Relaxed structures from a DFT study of Fe on Ga's site next to P on N's site in GaN (P63mc)

They can include metastable forms, forms that only their symmetry keeps from distorting, and reference structures, such as a clean host or a free molecule. Many lattices were held, and may come from another functional. Learned potentials proposed many of the starting structures, and made any amorphous part.

A supercell with the defect (1 Fe, 77 Ga, 77 N and 1 P atoms, charge -1, net moment 4 μB), relaxed in HSE06:
156
Lattice="11.1438 -2.7574 5.1846 -1.592 -8.2721 10.3692 6.3679 -5.5148 -10.3692" pbc="T T T"
N 8.005 -6.498 -8.414
Ga 6.363 -7.334 -7.785
N 9.548 -7.363 -5.821
N 12.706 -7.355 -5.825
N 6.362 -7.342 -5.828
N 4.733 -4.619 -5.767
Ga 6.375 -9.182 -5.203
Ga 4.764 -6.454 -5.162
Ga 7.96 -6.452 -5.165
Ga 11.132 -6.437 -5.184
N 6.391 -9.179 -3.263
N 6.363 -3.68 -3.259
N 15.867 -9.254 -3.232
N 9.548 -9.194 -3.227
N 12.717 -9.199 -3.229
N 4.772 -6.447 -3.216
N 7.95 -6.439 -3.218
N 11.106 -6.434 -3.231
N 14.241 -6.441 -3.225
N 3.178 -3.677 -3.216
Ga 4.784 -10.066 -2.625
Ga 7.954 -10.112 -2.589
Ga 11.132 -10.117 -2.588
Ga 14.294 -10.149 -2.594
Ga 6.365 -7.359 -2.577
Ga 9.533 -7.358 -2.582
Ga 12.68 -7.359 -2.587
Ga 4.779 -4.599 -2.603
Ga 7.954 -4.593 -2.609
Ga 15.754 -7.446 -2.526
N 6.523 -12.943 -0.739
N 4.78 -9.978 -0.731
N 7.962 -4.59 -0.655
N 7.959 -10.113 -0.633
N 11.141 -10.11 -0.634
N 14.315 -10.115 -0.64
N 9.55 -7.355 -0.631
N 12.721 -7.354 -0.631
N 3.169 -7.331 -0.634
N 6.383 -7.336 -0.632
N 4.785 -4.601 -0.647
N 11.147 -4.602 -0.65
N 3.2 -1.861 -0.635
Fe 4.784 -12.032 -0.443
Ga 7.975 -11.961 0.003
Ga 14.324 -11.951 -0.012
Ga 11.16 -11.948 0.005
Ga 3.211 -9.191 -0.003
Ga 6.349 -9.194 0.001
Ga 9.544 -9.195 0.007
Ga 12.73 -9.191 0.006
Ga 4.779 -6.439 -0.007
Ga 7.962 -6.423 -0.002
Ga 11.136 -6.434 0.008
Ga 14.306 -6.43 0.023
Ga 3.194 -3.687 -0.006
Ga 6.371 -3.678 -0.007
Ga 1.61 -0.912 -0.003
P 4.774 -11.946 1.803
N 14.32 -11.937 1.925
N 3.201 -3.7 1.947
N 6.377 -3.674 1.949
N 9.559 -3.69 1.919
N 9.564 -14.711 1.952
N 8.045 -11.954 1.964
N 11.18 -11.943 1.958
N 9.556 -9.189 1.961
N 12.735 -9.185 1.958
N 3.149 -9.117 1.957
N 6.408 -9.121 1.962
N 1.571 -6.406 1.951
N 4.782 -6.425 1.952
N 7.98 -6.408 1.951
N 11.144 -6.43 1.959
Ga 9.608 -12.873 2.598
Ga 12.76 -12.871 2.596
Ga 7.957 -10.113 2.593
Ga 11.147 -10.108 2.595
Ga 14.321 -10.113 2.604
Ga 3.165 -7.305 2.587
Ga 6.393 -7.31 2.593
Ga 9.554 -7.35 2.593
Ga 12.732 -7.35 2.6
Ga 1.587 -4.576 2.581
Ga 4.79 -4.597 2.591
Ga 7.973 -4.582 2.595
Ga 11.145 -4.586 2.59
Ga 3.214 -1.876 2.592
Ga 6.376 -1.838 2.593
Ga 6.53 -12.96 2.659
Ga 4.777 -9.92 2.658
N 14.181 -15.694 4.442
N 1.598 -10.114 4.544
N 11.143 -10.11 4.549
N 9.554 -7.351 4.547
N 3.183 -7.341 4.541
N 6.369 -7.349 4.549
N 1.595 -4.585 4.53
N 4.775 -4.598 4.545
N 7.946 -4.614 4.544
N 11.143 -4.581 4.545
N 6.409 -12.888 4.603
N 9.568 -12.869 4.555
N 12.746 -12.869 4.551
N 4.773 -10.065 4.603
N 7.96 -10.11 4.553
N 12.729 -7.343 4.55
Ga 4.773 -11.95 5.132
Ga 12.726 -14.718 5.184
Ga 11.162 -11.951 5.189
Ga 7.983 -11.943 5.205
Ga 3.168 -9.173 5.204
Ga 6.379 -9.181 5.204
Ga 9.554 -9.189 5.182
Ga 12.73 -9.181 5.184
Ga 1.597 -6.419 5.167
Ga 4.776 -6.433 5.184
Ga 7.958 -6.436 5.184
Ga 11.141 -6.416 5.183
Ga 3.186 -3.681 5.188
Ga 6.367 -3.675 5.181
Ga 9.536 -3.662 5.179
N 11.144 -11.947 7.142
N 9.551 -9.19 7.136
N 7.947 -6.462 7.136
N 1.615 -6.42 7.107
N 4.775 -6.437 7.136
N 11.137 -6.422 7.136
N 7.965 -11.942 7.152
N 3.173 -9.185 7.151
N 6.368 -9.198 7.151
Ga 0.045 -7.373 7.725
Ga 9.554 -12.87 7.772
Ga 12.746 -12.871 7.771
Ga 1.587 -10.111 7.789
Ga 4.768 -10.12 7.761
Ga 7.964 -10.106 7.782
Ga 11.143 -10.108 7.772
Ga 6.358 -7.363 7.774
Ga 9.553 -7.351 7.771
Ga 3.184 -7.349 7.787
N 4.776 -10.117 9.715
N 7.965 -10.106 9.73
N 11.147 -10.109 9.726
N 3.22 -7.352 9.734
N 6.373 -7.353 9.718
N 9.556 -7.349 9.724
Ga 7.963 -11.953 10.346
Ga 11.145 -11.956 10.349
Ga 6.36 -9.189 10.347
Ga 3.188 -9.193 10.363
Ga 9.556 -9.187 10.368
N 11.147 -11.97 12.291
N 6.351 -9.178 12.288
N 9.558 -9.188 12.322
Ga 7.926 -10.126 12.906
